First-principles data

Formula & Space group & Theory & Theoretical E_g^dir − E_g (DD-RSH-CAM) [eV] \\
\hline
ScGaO3 & C2/m, No. 12 & DD-RSH-CAM with spin-orbit coupling & 0.00 \\
BaSi5PN9 & Cm, No. 8 & DD-RSH-CAM with spin-orbit coupling & 0.26 \\
ordered Cu3PSe2.5S1.5 & Pm, No. 6 & DD-RSH-CAM with spin-orbit coupling & 0.10 \\
Ba2SrMgSi2O8 & P-3m1, No. 164 & DD-RSH-CAM with spin-orbit coupling & 0.08 \\